1. amorphous oxide with a metal composition of In:Ga:Zn = 3:2:1, O atom (bonded to 1 In, 1 Ga and 1 Zn at 1.79 to 2.05 Å), defect-free, melt-quenched sample 2: HSE06 on r2SCAN geometries (remark: such values missed their lab check; a learned potential made the glass) quadrupole coupling C_Q of ¹⁷O 5.53 MHz
2. amorphous InGaZnO4 of low density (5.53 g/cm³), O atom (bonded to 1 Ga and 2 Zn at 1.80 to 1.98 Å), defect-free, quenched sample 7: DFT (r2SCAN) (remark: such values missed their lab check; a learned potential made the glass) quadrupole coupling C_Q of ¹⁷O 4.00 MHz, field-gradient asymmetry η 0.50
3. amorphous oxide with a metal composition of In:Ga:Zn = 2:2:1, O atom (bonded to 1 In, 1 Ga and 1 Zn; 2.84 Å from the defect) at interstitial H (charge +1; as a hydroxyl; nearest metals Ga at 2.5 Å, In at 2.7 Å, Ga at 2.8 Å, Zn at 2.8 Å and In at 2.9 Å): HSE06 on r2SCAN geometries (remark: such values missed their lab check; a learned potential made the glass) quadrupole coupling C_Q of ¹⁷O 6.27 MHz
4. amorphous InZnO_x (In/Zn = 1/1), O atom (bonded to 2 In and 2 Zn; 3.07 Å from the defect) at an O vacancy (charge 0; the missing O was bonded to 2 In and 1 Zn; nearest metals Zn at 1.7 Å, In at 1.7 Å, In at 2.1 Å, In at 3.2 Å and In at 3.4 Å): HSE06 on r2SCAN geometries (remark: such values missed their lab check; a learned potential made the glass) quadrupole coupling C_Q of ¹⁷O -2.33 MHz
5. amorphous In-Ga-Zn oxide (In:Ga:Zn = 3:1:1), O atom (bonded to 3 In and 1 Zn; 3.79 Å from the defect) at interstitial H (charge +1; as a hydroxyl; nearest metals In at 2.4 Å, In at 2.5 Å, In at 2.6 Å, Ga at 3.1 Å and In at 3.1 Å): LAK on r2SCAN geometries (remark: such values missed their lab check; a learned potential made the glass) quadrupole coupling C_Q of ¹⁷O 1.88 MHz
6. amorphous In-Zn oxide (In:Zn = 1:5), O atom (bonded to 1 In and 3 Zn; 2.55 Å from the defect) at interstitial H (charge -1; as H on metal; nearest metals Zn at 1.6 Å, Zn at 1.7 Å, Zn at 2.7 Å, Zn at 2.7 Å and Zn at 2.8 Å): LAK on r2SCAN geometries (remark: such values missed their lab check; a learned potential made the glass; usually not the lowest form at this charge) quadrupole coupling C_Q of ¹⁷O -2.37 MHz
7. amorphous oxide with a metal composition of In:Ga:Zn = 4:1:1, O atom (bonded to 2 In and 1 Zn; 2.40 Å from the defect) at interstitial H (charge -1; as H on metal; nearest metals In at 1.9 Å, In at 2.2 Å, In at 2.5 Å, In at 2.6 Å and Zn at 3.2 Å): HSE06 on r2SCAN geometries (remark: such values missed their lab check; a learned potential made the glass; usually not the lowest form at this charge; includes a lasting rearrangement of the glass) quadrupole coupling C_Q of ¹⁷O 4.04 MHz
8. amorphous InZnO_x (In/Zn = 1/3), O atom (bonded to 2 In and 2 Zn at 2.04 to 2.21 Å), defect-free, melt-quenched sample 2: DFT (r2SCAN) (remark: such values missed their lab check; a learned potential made the glass; the sign means little, as η is near 1) quadrupole coupling C_Q of ¹⁷O -2.80 MHz, field-gradient asymmetry η 0.90
9. amorphous oxide with a metal composition of In:Ga:Zn = 2:1:3, O atom (bonded to 2 In and 1 Ga; 3.31 Å from the defect) at interstitial H (charge -1; as a hydroxyl; nearest metals Zn at 2.4 Å, Zn at 2.5 Å, In at 2.6 Å, In at 2.6 Å and In at 2.7 Å): DFT (r2SCAN) (remark: such values missed their lab check; a learned potential made the glass; metals trap two of the electrons, and in HSE06 such forms are almost never as stable as charge +1; includes a lasting rearrangement of the glass) quadrupole coupling C_Q of ¹⁷O 4.72 MHz, field-gradient asymmetry η 0.36
10. amorphous GaZnO_x (Ga/Zn = 2/1), O atom (bonded to 2 Ga and 1 Zn at 1.84 to 2.01 Å), defect-free, melt-quenched sample 2: LAK on r2SCAN geometries (remark: such values missed their lab check; a learned potential made the glass) quadrupole coupling C_Q of ¹⁷O 5.01 MHz
11. amorphous oxide with a metal composition of In:Ga:Zn = 2:1:1, O atom (bonded to 2 In and 1 Zn; 3.93 Å from the defect) at interstitial H (charge -1; as a hydroxyl; nearest metals In at 2.6 Å, In at 2.6 Å, Ga at 2.6 Å, In at 3.0 Å and In at 3.1 Å): DFT (r2SCAN) (remark: such values missed their lab check; a learned potential made the glass; it may ionize in a larger cell; metals trap two of the electrons, and in HSE06 such forms are almost never as stable as charge +1; includes a lasting rearrangement of the glass) quadrupole coupling C_Q of ¹⁷O 3.64 MHz, field-gradient asymmetry η 0.87
12. amorphous oxide with a metal composition of In:Ga:Zn = 1:3:6, O atom (bonded to 1 In, 1 Ga and 1 Zn at 1.87 to 2.12 Å), defect-free, melt-quenched sample 1: DFT (r2SCAN) (remark: such values missed their lab check; a learned potential made the glass) quadrupole coupling C_Q of ¹⁷O 4.53 MHz, field-gradient asymmetry η 0.78
13. amorphous GaZnO_x (Ga/Zn = 1/5), O atom (bonded to 1 Ga and 2 Zn; 3.18 Å from the defect) at an O vacancy (charge 0; the missing O was bonded to 1 Ga and 3 Zn; nearest metals Zn at 1.3 Å, Zn at 1.6 Å, Zn at 1.8 Å, Ga at 2.3 Å and Zn at 3.3 Å): LAK on r2SCAN geometries (remark: such values missed their lab check; a learned potential made the glass) quadrupole coupling C_Q of ¹⁷O 5.14 MHz
14. amorphous oxide with a metal composition of In:Ga:Zn = 2:3:1, O atom (bonded to 3 In and 1 Zn; 2.50 Å from the defect) at an O vacancy holding one H (charge +1; as H on metal; the missing O was bonded to 2 In, 1 Ga and 1 Zn; nearest metals Ga at 1.8 Å, In at 2.1 Å, Zn at 2.5 Å, In at 2.5 Å and In at 3.6 Å): DFT (r2SCAN) (remark: such values missed their lab check; a learned potential made the glass) quadrupole coupling C_Q of ¹⁷O 2.96 MHz, field-gradient asymmetry η 0.66
15. amorphous oxide with a metal composition of In:Ga:Zn = 1:1:2, O atom (bonded to 1 Ga and 2 Zn; 3.81 Å from the defect) at an O vacancy holding two H (charge 0; as two H on metals; the missing O was bonded to 2 In and 2 Zn; nearest metals Zn at 2.1 Å, Zn at 2.2 Å, In at 2.2 Å, In at 2.5 Å and Zn at 3.5 Å): LAK on r2SCAN geometries (remark: such values missed their lab check; a learned potential made the glass) quadrupole coupling C_Q of ¹⁷O 4.20 MHz
16. amorphous In-Ga oxide (In:Ga = 2:1), O atom (bonded to 2 In and 1 Ga at 1.82 to 2.10 Å), defect-free, quenched sample 1: LAK on r2SCAN geometries (remark: such values missed their lab check; a learned potential made the glass) quadrupole coupling C_Q of ¹⁷O 3.68 MHz